Simulation summary

We ran HSE06 hybrid DFT on the Mo_{Ti} defect in rutile TiO2 (space group P4_2/mnm) (charge 0, spin 1, about C2h symmetry, nucleus: Ti with 6 O at 1.89 to 2.00 Å, 2.97 Å from the atom with the most spin, mean of 2 alike) (remark: hardly checked against measurements for such a metal) and found that its isotropic ⁴⁷Ti hyperfine coupling a is -2.94 MHz and its axial ⁴⁷Ti hyperfine coupling b (A∥ = a + 2b) is 0.03 MHz.
We ran r²SCAN on HSE06 geometries on the P_{Si}-Ti_{Hf} associate in hafnon (HfSiO4) (charge -1, spin 1, about Cs symmetry, nucleus: Ti with 7 O at 2.13 to 2.46 Å, part of the defect and with the most spin) (remark: transition-metal guests' couplings missed their lab check; much of the isotropic part may be the PAW potential's error; the orbital term is left out, and may be large; in a test radical the isotropic part was over 25% off the all-electron value) and found that its isotropic ⁴⁷Ti hyperfine coupling a is 24.1 MHz.
When the Cr_{Ti} defect in antiferrodistortive SrTiO3 (charge -1, spin 3/2, about C1 symmetry, nucleus: Ti with 6 O at 1.91 to 2.02 Å, 3.88 Å from the atom with the most spin, mean of 3 alike) is calculated with r²SCAN on HSE06 geometries (remark: hardly checked against measurements for such a metal; some of the distortion may be the host's own; its structure isn't quite that of the measured centre; in a test radical the isotropic part was over 25% off the all-electron value), the isotropic ⁴⁷Ti hyperfine coupling a is 0.85 MHz and the axial ⁴⁷Ti hyperfine coupling b (A∥ = a + 2b) is -0.05 MHz.
We ran HSE06 hybrid DFT on the Na_{Mg}-Ti_{Mg} associate in cubic MgO (space group Fm-3m) (charge 0, spin 1/2, about Cs symmetry, nucleus: Ti with 6 O at 1.98 to 2.12 Å, part of the defect and with the most spin) (remark: transition-metal guests' couplings missed their lab check; much of the isotropic part may be the PAW potential's error; the orbital term is left out, and may be large) and found that its isotropic ⁴⁷Ti hyperfine coupling a is 43.6 MHz.
When Ti on Si's site next to interstitial C in 4H-SiC (space group P63mc) (4H polytype, charge -1, spin 1/2, on the quasi-cubic site of Si, about Cs symmetry, nucleus: Ti with 5 C at 1.91 to 2.09 Å, part of the defect, 1.91 Å from the atom with the most spin) is calculated with HSE06 hybrid DFT (remark: transition-metal guests' couplings missed their lab check; much of the isotropic part may be the PAW potential's error; the orbital term is left out, and may be large), the isotropic ⁴⁷Ti hyperfine coupling a is 7.01 MHz.
We ran PBEsol on HSE06 geometries on the S_{N}-Ti_{Al} associate in wurtzite AlN (charge +1, spin 1/2, about Cs symmetry, nucleus: Ti with 4 N at 1.91 to 2.38 Å and 1 S at 2.36 Å, part of the defect and with the most spin) (remark: transition-metal guests' couplings missed their lab check; much of the isotropic part may be the PAW potential's error; the orbital term is left out, and may be large) and found that its isotropic ⁴⁷Ti hyperfine coupling a is 27.7 MHz.
When Ge on Zr's site next to Ti on Zr's site in monoclinic ZrO2 (space group P21/c) (charge +1, spin 1/2, about C1 symmetry, nucleus: Ti with 7 O at 1.84 to 2.44 Å, part of the defect, 2.02 Å from the atom with the most spin) is calculated with DD-PBE0 on HSE06 geometries (remark: transition-metal guests' couplings missed their lab check; a lower, rearranged state exists), the isotropic ⁴⁷Ti hyperfine coupling a is 4.02 MHz and the axial ⁴⁷Ti hyperfine coupling b (A∥ = a + 2b) is -0.30 MHz.
We ran HSE06 hybrid DFT on the Al_{Hf}-Ti_{Hf} associate in HfZrO4 (space group Pc) (polar orthorhombic phase, Hf and Zr in alternate (001) planes, charge -2, spin 1/2, about C1 symmetry, nucleus: Ti with 6 O at 1.98 to 2.19 Å, part of the defect and with the most spin) (remark: transition-metal guests' couplings missed their lab check; much of the isotropic part may be the PAW potential's error; the orbital term is left out, and may be large) and found that its isotropic ⁴⁷Ti hyperfine coupling a is 42.3 MHz.
We ran HSE06 hybrid DFT on C on O's site next to Ti on Hf's site in monoclinic HfO2 (space group P21/c) (charge -1, spin 1/2, on the O site with 4 Hf at a mean 2.20 Å, about C1 symmetry, nucleus: Ti with 6 O at 1.93 to 2.36 Å and 1 C at 1.98 Å, part of the defect, 1.98 Å from the atom with the most spin) (remark: transition-metal guests' couplings missed their lab check; this charge is never the stable one; much of the isotropic part may be the PAW potential's error; the orbital term is left out, and may be large) and found that its isotropic ⁴⁷Ti hyperfine coupling a is 1.57 MHz.